Computed values

Mg2SeTe in P4/mmm, no. 123 | MACE-MPA-0 (machine-learned potential) | ΔE_mix vs. Fm-3m MgSe and Fm-3m MgTe: 46.49 meV/atom